DFT results

With DFT (r2SCAN), we obtain for monoclinic La₂Mg₃Ni₂Ga [Cm, No. 8] a 46 component of the elastic stiffness tensor in Voigt notation of 5.3 GPa.

With DFT (r2SCAN), we obtain for monoclinic SrPdSn [C2/m, No. 12] an absorptive part of the interband relative permittivity at 0.5 eV of 24, an absorptive part of the interband relative permittivity at 0.75 eV of 28, an absorptive part of the interband relative permittivity at 1 eV of 30, an absorptive part of the interband relative permittivity at 1.25 eV of 27, an absorptive part of the interband relative permittivity at 1.5 eV of 19 and an absorptive part of the interband relative permittivity at 2 eV of 11.

With DFT (r2SCAN), we obtain for orthorhombic SrCaHgP₂ [Cmc2₁, No. 36] a r²SCAN energy gap without spin-orbit interaction of 0.87 eV.

Calculations on Tl2FeF5 [P4/mmm] with r2SCAN+U yield a magnetic moment of 0.0 μB per atom.

Calculations on NbMo2Si6 [C222] with DFT (r2SCAN) yield an absolute value of eQV_zz/h at the molybdenum nucleus of 1.47 MHz and a highest-frequency Mo NQR line of 0.431 MHz.

With r2SCAN+U, we obtain for monoclinic GaUBr₅ [C2/c, No. 15] a mean Bader atomic volume of gallium of 27.0 Å³, a mean Bader atomic volume of uranium of 20.4 Å³ and a mean Bader atomic volume of bromine of 41.4 Å³.

Calculations on monoclinic Sc₄AsTe₂S [P2/m, No. 10] with DFT (r2SCAN) yield an occupation n_5s per Te atom of 1.7, a centroid of the occupied Te 5s PDOS (EF = 0) of -12.39 eV, an occupation n_5p per Te atom of 4.7, a centroid of the occupied Te 5p PDOS (EF = 0) of -3.98 eV, an occupation n_3p per S atom of 4.8 and a centroid of the occupied S 3p PDOS (EF = 0) of -5.63 eV.

With r2SCAN+rVV10, we obtain for monoclinic Tl(H₂)(SeH) [P2₁/c, No. 14] a volume per atom of 18 A^3/atom.

With DFT (r2SCAN), we obtain for monoclinic V₈Ga₃ [C2/m, No. 12] a maximum spin moment within an atomic sphere of 1.15 Bohr magnetons.

Calculations on orthorhombic Sr₃Mg₃Ag₂ [Pnma, No. 62] with DFT (r2SCAN) yield a formation energy per atom of -0.2 eV per atom.

Calculations on monoclinic BaSrGeSe₄ [P2₁/m, No. 11] with r2SCAN+rVV10 yield a mean energy of the filled selenium 4p states measured from the valence band edge of -1.90 eV.

Calculations on La3PtSb [Pnma] with r2SCAN+rVV10 yield a partial DOS of La 5d states at EF per eV and La atom of 0.83, a partial DOS of La 4f states at EF per eV and La atom of 0.080, a partial DOS of Pt 5d states at EF per eV and Pt atom of 0.087, a partial DOS of Sb 5s states at EF per eV and Sb atom of 0.013 and a partial DOS of Sb 5p states at EF per eV and Sb atom of 0.090.

With r2SCAN+U shifted to the HSE06 gap, we obtain for orthorhombic TlFeF₃ [Cmmm, No. 65] a threshold energy for direct absorption of 1 per micrometer of 5.02 eV, a calculated energy difference ΔE (absorption onset minus band gap) of 1.97 eV, a threshold energy for direct absorption of 10 per micrometer of 5.30 eV, a coefficient of direct absorption for 589 nm light of 0.00 per μm and an ideal solar cell efficiency for a 0.5 μm thick absorber with direct absorption only of 0.1 %.

Calculations on Hf2RhPd5 [Pbam] with DFT (r2SCAN) yield a mean Bader atomic volume of hafnium of 12.3 Å³, a mean Bader atomic volume of rhodium of 17.0 Å³ and a mean Bader atomic volume of palladium of 16.7 Å³.

Calculations on tetragonal CuAl₂Se₄ [I4̄2m, No. 121] with DFT (r2SCAN) yield a real permittivity ε′ at 633 nm of 3.3 and an imaginary relative permittivity (2nk) at 633 nm of 1.4.

Calculations on monoclinic PaRuIn [C2/m, No. 12] with DFT (r2SCAN) yield a partial DOS of Pa 6d states at EF per eV and Pa atom of 0.37, a partial DOS of Pa 5f states at EF per eV and Pa atom of 0.84, a partial DOS of Ru 4d states at EF per eV and Ru atom of 0.21, a partial DOS of In 5s states at EF per eV and In atom of 0.019 and a partial DOS of In 5p states at EF per eV and In atom of 0.24.

Calculations on Pt2CrAl [P4/mmm] with DFT (r2SCAN) yield an interband ε2 averaged over 800–2500 nm of 45.

Calculations on monoclinic Cu₂VO₃(AsO₄) [Cm, No. 8] with r2SCAN+U yield a distance to the convex hull of 9 meV/atom and a volumetric mass density of 4.44 g/cc.

With r2SCAN+rVV10, we obtain for monoclinic La₄RuN [C2/m, No. 12] an absolute value of eQV_zz/h at the nitrogen nucleus of 1.24 MHz and a highest-frequency N NQR line of 0.945 MHz.

Calculations on Rb4NaCe3Se8 [R-3m] with r2SCAN+rVV10 yield a mean Bader atomic volume of rubidium of 28.9 Å³, a mean Bader atomic volume of sodium of 9.7 Å³, a mean Bader atomic volume of cerium of 20.4 Å³ and a mean Bader atomic volume of selenium of 40.0 Å³.

With r2SCAN+rVV10, we obtain for rhombohedral CuZnTe₂ [R3m, No. 160] an electronic DOS at the Fermi energy of 0.45 per eV per atom.

With DFT (r2SCAN), we obtain for monoclinic Gd₂Ti₄O₁₁ [C2/c, No. 15] an electron effective mass m* of 9.30 m0.

With DFT (r2SCAN), we obtain for trigonal Mg₆Ir₂Pd [P3̄m1, No. 164] a width of the hyperbolic region of 0.00 eV and an interband ε2 averaged over 800–2500 nm of 38.

Calculations on IrS4 [P21/c] with r2SCAN+rVV10 yield a partial DOS of Ir 5d states at EF per eV and Ir atom of 0.56 and a partial DOS of S 3p states at EF per eV and S atom of 0.40.

Calculations on VMnRuAl [F-43m] with DFT (r2SCAN) yield a formation energy per atom of -0.5 eV per atom.

With DFT (r2SCAN), we obtain for trigonal Zr₂Ni₄AlSb [P3̄m1, No. 164] a real permittivity ε′ at 633 nm of 14 and an imaginary relative permittivity (2nk) at 633 nm of 16.

With DFT (r2SCAN), we obtain for tetragonal Hf₂ZrNi₂ [P4/mbm, No. 127] an unscreened intraband plasma energy of 2.93 eV, a minimum principal-axis bare plasma energy ħω_p,min of 2.39 eV, a lowest volume plasmon energy Ep of 15.43 eV, a plasmonic FOM (−Re ε/Im ε) at 633 nm of 0.33, a solar absorptance of an opaque sample of 37 % and a daylight transmission at 10 nm thickness of 23 %.

With hybrid DFT (HSE06), we obtain for rhombohedral PbLu₂Br₂ [R3̄m, No. 166] a calculated Eg of 0.3 eV.

Calculations on trigonal NiTiWO₆ [P3̄1c, No. 163] with r2SCAN+U yield a formation energy per atom of -2.3 eV per atom.

Calculations on tetragonal Ti₃Au₂Al [P4/mmm, No. 123] with DFT (r2SCAN) yield a partial DOS of Ti 3d states at EF per eV and Ti atom of 0.84, a partial DOS of Au 5d states at EF per eV and Au atom of 0.12 and a partial DOS of Al 3p states at EF per eV and Al atom of 0.13.

With DFT (r2SCAN), we obtain for Sr2YbReO6 [Fm-3m] an average Bader charge of Sr of 1.65 e, an average Bader charge of Yb of 1.97 e, an average Bader charge of Re of 2.67 e and an average Bader charge of O of -1.32 e.

Calculations on monoclinic Ag₂SiS₃ [Cc, No. 9] with DFT (r2SCAN) yield a me* at 3° from c of 0.21 m0, a me*[010] of 0.24 m0 and a conduction-band effective mass 3° off the bc-plane normal of 0.29 m0.